Computed values

reactant adduct in the vapor-phase protolysis step ZrCl₃F + HF → ZrCl₂F₂ + HCl, singlet
functional: ωB97X-D3(BJ)
Zr–Cl separation for the bond that undergoes scission in the reaction: 2.38 Å
Mayer bond order (MBO) of the Zr–Cl bond cleaved during the reaction: 0.93
H–F separation for the bond that undergoes scission in the reaction: 0.94 Å
Mayer bond order (MBO) of the H–F bond cleaved during the reaction: 0.89
Zr–F distance (bond formed in the reaction): 2.48 Å
Mayer bond order of the new Zr–F bond made by the reaction: 0.20